Calculations on HfRuPtZn [F$\bar{4}$3m] with DFT-r2SCAN yield a mean Bader basin volume (Hf) of 11.8 Å³, a mean Bader basin volume (Ru) of 17.9 Å³, a mean Bader basin volume (Pt) of 20.8 Å³ and a mean Bader basin volume (Zn) of 11.4 Å³.

With DFT-r2SCAN, we obtain for Ba$_2$Au$_4$Zn$_3$Al [P$\bar{4}$m2] a mean Bader basin volume (Ba) of 25.6 Å³, a mean Bader basin volume (Au) of 28.9 Å³, a mean Bader basin volume (Zn) of 16.0 Å³ and a mean Bader basin volume (Al) of 11.9 Å³.

With DFT-r2SCAN, we obtain for ZrAuB [Cmcm] a mean Bader basin volume (Zr) of 12.6 Å³, a mean Bader basin volume (Au) of 20.1 Å³ and a mean Bader basin volume (B) of 10.6 Å³.

Calculations on La$_7$Ni$_2$Te$_2$ [Imm2] with DFT-r2SCAN yield a mean Bader basin volume (La) of 29.1 Å³, a mean Bader basin volume (Ni) of 28.4 Å³ and a mean Bader basin volume (Te) of 40.7 Å³.

Calculations on HfPd$_8$Zn$_2$ [C2/m] with DFT-r2SCAN yield a mean Bader basin volume (Hf) of 12.2 Å³, a mean Bader basin volume (Pd) of 16.3 Å³ and a mean Bader basin volume (Zn) of 11.5 Å³.

With r2SCAN+rVV10, we obtain for Ba$_2$Bi$_2$O$_2$S$_3$ [C2/m] a mean Bader basin volume (Ba) of 25.3 Å³, a mean Bader basin volume (Bi) of 23.1 Å³, a mean Bader basin volume (O) of 15.1 Å³ and a mean Bader basin volume (S) of 30.9 Å³.

Calculations on Na$_2$AgPuBr$_6$ [P2$_1$/c] with r2SCAN+U yield a mean Bader basin volume (Na) of 10.7 Å³, a mean Bader basin volume (Ag) of 20.6 Å³, a mean Bader basin volume (Pu) of 21.4 Å³ and a mean Bader basin volume (Br) of 39.2 Å³.

With r2SCAN+U, we obtain for Na$_2$UO$_2$(BO$_3$) [Cmcm] a mean Bader basin volume (Na) of 8.7 Å³, a mean Bader basin volume (U) of 15.3 Å³, a mean Bader basin volume (B) of 1.5 Å³ and a mean Bader basin volume (O) of 16.1 Å³.

Calculations on Ba$_3$LaB$_{24}$ [P4/mmm] with DFT-r2SCAN yield a mean Bader basin volume (Ba) of 21.7 Å³, a mean Bader basin volume (La) of 20.2 Å³ and a mean Bader basin volume (B) of 9.1 Å³.

Calculations on Y$_6$Si$_2$AsS$_3$ [C2/m] with DFT-r2SCAN yield a mean Bader basin volume (Y) of 15.7 Å³, a mean Bader basin volume (Si) of 33.0 Å³, a mean Bader basin volume (As) of 32.4 Å³ and a mean Bader basin volume (S) of 29.1 Å³.

With DFT-r2SCAN, we obtain for Ti$_3$FeC [Cmcm] a mean Bader basin volume (Ti) of 10.9 Å³, a mean Bader basin volume (Fe) of 21.4 Å³ and a mean Bader basin volume (C) of 13.2 Å³.

Calculations on SrBe(OH)$_4$ [I4$_1$/acd] with DFT-r2SCAN yield a mean Bader basin volume (Sr) of 16.6 Å³, a mean Bader basin volume (Be) of 1.4 Å³, a mean Bader basin volume (O) of 16.8 Å³ and a mean Bader basin volume (H) of 2.8 Å³.

Calculations on penkvilksite-1M (Na$_2$TiSi$_4$O$_{11}$·2H$_2$O) with DFT-r2SCAN yield a mean Bader basin volume (Na) of 8.2 Å³, a mean Bader basin volume (Ti) of 6.8 Å³, a mean Bader basin volume (H) of 1.9 Å³, a mean Bader basin volume (Si) of 2.8 Å³ and a mean Bader basin volume (O) of 16.7 Å³.

Calculations on Sr$_3$Pd$_8$Ag [R3m] with DFT-r2SCAN yield a mean Bader basin volume (Sr) of 17.2 Å³, a mean Bader basin volume (Pd) of 20.0 Å³ and a mean Bader basin volume (Ag) of 20.5 Å³.

With DFT-r2SCAN, we obtain for ScNiGaN [P4/nmm] a mean Bader basin volume (Sc) of 10.0 Å³, a mean Bader basin volume (Ni) of 12.4 Å³, a mean Bader basin volume (Ga) of 15.2 Å³ and a mean Bader basin volume (N) of 14.2 Å³.

Calculations on C$_7$H$_6$N$_4$ [P2$_1$/c] with r2SCAN+rVV10 yield a mean Bader basin volume (C) of 10.4 Å³, a mean Bader basin volume (H) of 6.1 Å³ and a mean Bader basin volume (N) of 13.1 Å³.

Calculations on AgIn$_3$As$_2$Te$_2$ [P$\bar{4}$m2] with r2SCAN+rVV10 yield a mean Bader basin volume (Ag) of 25.0 Å³, a mean Bader basin volume (In) of 24.0 Å³, a mean Bader basin volume (As) of 33.4 Å³ and a mean Bader basin volume (Te) of 40.7 Å³.

Calculations on Ta$_2$MoMn [Pmma] with DFT-r2SCAN yield a mean Bader basin volume (Ta) of 15.1 Å³, a mean Bader basin volume (Mo) of 17.3 Å³ and a mean Bader basin volume (Mn) of 14.2 Å³.

Calculations on Cu$_3$Mn$_3$Se$_8$ [R$\bar{3}$m] with DFT-r2SCAN yield a mean Bader basin volume (Cu) of 13.8 Å³, a mean Bader basin volume (Mn) of 10.6 Å³ and a mean Bader basin volume (Se) of 25.8 Å³.

With r2SCAN+rVV10, we obtain for BaCaN [R3m] a mean Bader basin volume (Ba) of 33.1 Å³, a mean Bader basin volume (Ca) of 31.2 Å³ and a mean Bader basin volume (N) of 21.4 Å³.

With DFT-r2SCAN, we obtain for Nb$_3$Mn$_8$Ru [P3m1] a mean Bader basin volume (Nb) of 15.8 Å³, a mean Bader basin volume (Mn) of 13.1 Å³ and a mean Bader basin volume (Ru) of 19.5 Å³.

With DFT-r2SCAN, we obtain for V$_6$Mn$_5$Ir [Immm] a mean Bader basin volume (V) of 11.3 Å³, a mean Bader basin volume (Mn) of 14.6 Å³ and a mean Bader basin volume (Ir) of 22.2 Å³.

Calculations on Y$_8$RhIn$_3$ [P6$_3$mc] with DFT-r2SCAN yield a mean Bader basin volume (Y) of 19.8 Å³, a mean Bader basin volume (Rh) of 41.1 Å³ and a mean Bader basin volume (In) of 44.9 Å³.

With DFT-r2SCAN, we obtain for Au$_5$In$_2$Al [Cm] a mean Bader basin volume (Au) of 22.8 Å³, a mean Bader basin volume (In) of 18.1 Å³ and a mean Bader basin volume (Al) of 7.0 Å³.